Simulation summary

amorphous Si94B6 oxide was studied in DFT (r2SCAN) (remark: a learned potential made the glass), where its total dielectric constant (electronic + ionic) equals 3.73. amorphous Ta2O5-Nb2O5-TiO2-HfO2 (molar ratio 22.3:21.6:40.3:15.8) was studied in DFT (r2SCAN) (remark: a learned potential made the glass), where its total dielectric constant (electronic + ionic) equals 21.3. Within DFT (r2SCAN), amorphous Si71B24Ti5 oxide (remark: a learned potential made the glass) is found to have a total dielectric constant (electronic + ionic) of 3.74. Within DFT (r2SCAN), non-crystalline Si0.383C0.367N0.25:H (40 at.% H, mass density 2.489 g cm⁻³) (remark: a learned potential made the glass) is found to have a total dielectric constant (electronic + ionic) of 7.35. amorphous Si0.66La0.34O1.45N0.26 was studied in DFT (r2SCAN) (remark: a learned potential made the glass), where its total dielectric constant (electronic + ionic) equals 12.6. non-crystalline Si29.1B7Ba4.9O29.5N29.5 was studied in DFT (r2SCAN) (remark: a learned potential made the glass), where its total dielectric constant (electronic + ionic) equals 7.15. Within DFT (r2SCAN), non-crystalline (Al0.55B0.45)2O3 (remark: a learned potential made the glass) is found to have a total dielectric constant (electronic + ionic) of 6.66. non-crystalline silicon lanthanum zirconium oxide (Si0.5La0.25Zr0.25O1.875) was studied in DFT (r2SCAN) (remark: a learned potential made the glass), where its total dielectric constant (electronic + ionic) equals 12.7. non-crystalline silicon lanthanum boron oxide (Si0.66La0.26B0.08O1.83) was studied in DFT (r2SCAN) (remark: a learned potential made the glass), where its total dielectric constant (electronic + ionic) equals 8.45. Within DFT (r2SCAN), amorphous As5Se95 (remark: a learned potential made the glass) is found to have a total dielectric constant (electronic + ionic) of 7.95. Within DFT (r2SCAN), amorphous As40Se50Te10 (remark: a learned potential made the glass) is found to have a total dielectric constant (electronic + ionic) of 13.1. Within DFT (r2SCAN), non-crystalline zirconium titanium lanthanum oxide (Zr0.5Ti0.39La0.11O1.945) (remark: a learned potential made the glass) is found to have a total dielectric constant (electronic + ionic) of 25.0. amorphous Si0.95Al0.05O1.14N0.56 was studied in DFT (r2SCAN) (remark: a learned potential made the glass), where its total dielectric constant (electronic + ionic) equals 5.30. Within DFT (r2SCAN), amorphous Si54B35Mg11 oxide (remark: a learned potential made the glass) is found to have a total dielectric constant (electronic + ionic) of 4.21. amorphous Hf75Lu25 oxynitride with 50% N was studied in DFT (r2SCAN) (remark: a learned potential made the glass), where its total dielectric constant (electronic + ionic) equals 23.4. Within DFT (r2SCAN), non-crystalline Se-Ge-Sb (35 at.% Ge and 15 at.% Sb, balance Se) (remark: a learned potential made the glass) is found to have a total dielectric constant (electronic + ionic) of 23.7. Within DFT (r2SCAN), non-crystalline silicon phosphorus oxide (Si0.71P0.29O2.145) (remark: a learned potential made the glass) is found to have a total dielectric constant (electronic + ionic) of 4.25. Within DFT (r2SCAN), non-crystalline boron germanium silicon zinc oxide (B0.58Ge0.18Si0.18Zn0.06O1.65) (remark: a learned potential made the glass) is found to have a total dielectric constant (electronic + ionic) of 4.29. non-crystalline Se-Ge-As (32 at.% Ge and 16 at.% As, balance Se) was studied in DFT (r2SCAN) (remark: a learned potential made the glass), where its total dielectric constant (electronic + ionic) equals 13.1. non-crystalline Se-Ge-Te (40 at.% Ge and 5 at.% Te, balance Se) was studied in DFT (r2SCAN) (remark: a learned potential made the glass), where its total dielectric constant (electronic + ionic) equals 13.8. Within DFT (r2SCAN), amorphous Si5Se62S33 (remark: a learned potential made the glass) is found to have a total dielectric constant (electronic + ionic) of 6.13. Within DFT (r2SCAN), non-crystalline calcium silicon boron aluminum oxide (Ca0.34Si0.28B0.22Al0.16O1.47) (remark: a learned potential made the glass) is found to have a total dielectric constant (electronic + ionic) of 8.21. Within DFT (r2SCAN), non-crystalline silicon lanthanum magnesium oxide (Si0.54La0.35Mg0.11O1.715) (remark: a learned potential made the glass) is found to have a total dielectric constant (electronic + ionic) of 11.3. Within DFT (r2SCAN), non-crystalline Si0.494N0.506:H (21 at.% H, mass density 2.855 g cm⁻³) (remark: a learned potential made the glass) is found to have a total dielectric constant (electronic + ionic) of 9.66. amorphous Hf48Sr22La20Ba10 oxide was studied in DFT (r2SCAN) (remark: a learned potential made the glass), where its total dielectric constant (electronic + ionic) equals 17.2. non-crystalline Hf-Lu-O (cation ratio Hf:Lu = 84:16) was studied in DFT (r2SCAN) (remark: a learned potential made the glass), where its total dielectric constant (electronic + ionic) equals 17.2. non-crystalline B0.397C0.207N0.397:H (42 at.% H, mass density 2.002 g cm⁻³) was studied in DFT (r2SCAN) (remark: a learned potential made the glass), where its total dielectric constant (electronic + ionic) equals 5.70. Within DFT (r2SCAN), non-crystalline tantalum lanthanum niobium oxide (Ta0.52La0.25Nb0.23O2.25) (remark: a learned potential made the glass) is found to have a total dielectric constant (electronic + ionic) of 20.6. non-crystalline Si23.8Y8.4B6.1O46.3N15.4 was studied in DFT (r2SCAN) (remark: a learned potential made the glass), where its total dielectric constant (electronic + ionic) equals 8.24. non-crystalline silicon magnesium aluminum boron oxide (Si0.45Mg0.29Al0.17B0.09O1.58) was studied in DFT (r2SCAN) (remark: a learned potential made the glass), where its total dielectric constant (electronic + ionic) equals 6.27. Within DFT (r2SCAN), non-crystalline Si29.3Ba13.2O28.7N28.7 (remark: a learned potential made the glass) is found to have a total dielectric constant (electronic + ionic) of 10.2. Within DFT (r2SCAN), amorphous Ta55Si31Al14 oxide (remark: a learned potential made the glass) is found to have a total dielectric constant (electronic + ionic) of 10.1.